amorphous InGaZnO4 of low density (5.53 g/cm³), O atom (bonded to 1 In, 1 Ga and 1 Zn; 1.96 Å from the defect) at an O vacancy holding two H (charge +2; as one H on metal and a hydroxyl; the missing O was bonded to 2 In, 1 Ga and 1 Zn; nearest metals Ga at 1.7 Å, Zn at 2.0 Å, In at 2.6 Å, In at 2.9 Å and Ga at 3.1 Å) / HSE06 on r2SCAN geometries (remark: such values missed their lab check; a learned potential made the glass) / C_Q (e²qQ/h) of ¹⁷O: -4.76 MHz